Calculated properties

Calculations on a neutral Ga vacancy in GaAl2As3 (Cmc21) (72-atom cell) with LDA (remark: doubtful: the moment doesn't fit the electron count, so bands are partly filled on this k-mesh) yield a net spin magnetization integrated over the cell of 1.325 μ_B and a largest local magnetic moment (spin contribution) of 0.475 μ_B.

With r2SCAN+D3(BJ), we obtain for a sheet of La2PbI2 (P-3m1) (1 layer) a hole eff. mass (directional harmonic avg.) of 0.555 m_0.

Calculations on a 2D sheet of trigonal GeSeTe (P3m1) (3 layers) with r2SCAN+rVV10 yield a density of electronic states g(E) within roughly 0.2 eV on either side of the Fermi level of 0.521 states/eV per atom.

Calculations on Fe substituting for Co in U2Co2Al (P4/mbm) (1 in 12) with r2SCAN+rVV10 yield a substitution energy of 0.27 eV.

Calculations on a Re substitutional on Si (Re_{Si}) in hexagonal Co₃Si (P6₃/mmc) (1 in 6) with HSE06 yield a substitution energy of 2.18 eV.

Calculations on Ni substituting for Al in TaCo2Al (Fm-3m) (1 in 8) with r²SCAN (remark: doubtful) yield a density of electronic states g(E) within roughly 0.4 eV on either side of the Fermi level of 0.358 states/eV per atom, a near-EF spin polarization of 65.89 %, a net spin magnetization integrated over the cell of 13 μ_B and a largest local magnetic moment (spin contribution) of 1.073 μ_B.

With PET-OMat-S (machine-learned potential), we obtain for a (100)-oriented tetragonal Rh₄Ni surface (I4/m) (8.8 Å film) a surface energy γ of 2.58 J m⁻².

With HSE06, we obtain for orthorhombic In₂Al₃As₄Sb (Imm2) a D_calc of 4.637 g cm⁻³, a mean nearest-neighbor separation of 2.507 Å, an a of 4.200 Å, a lattice parameter b of 20.99 Å, a cell parameter along the c axis of 5.947 Å and an average distance d_avg from Al to the 4 nearest atoms of 2.536 Å.

With TM, we obtain for Ca substituting for Ag (site 2 of 2) in 4H-Ag (P63/mmc) (1 in 36) (remark: doubtful) a density of electronic states g(E) within roughly 0.4 eV on either side of the Fermi level of 0.275 states/eV per atom.

Calculations on orthorhombic RbCu₂Br₃ (Cmcm) with HSE06 yield a theoretical largest gap near EF of 3.361 eV and a theoretical energy of the lowest unoccupied state relative to the highest occupied state of 3.361 eV.

With HISS, we obtain for a (100)-oriented tetragonal CaPdAuGa₂ surface (P4/nmm) (6.3 Å film) (remark: doubtful) a density of electronic states g(E) within roughly 0.2 eV on either side of the Fermi level of 0.332 states/eV per atom.

With HSE06, we obtain for cubic LiCoC₄O₄ (P4̄3m) a theoretical largest gap near EF of 5.422 eV and a theoretical energy of the lowest unoccupied state relative to the highest occupied state of 5.422 eV.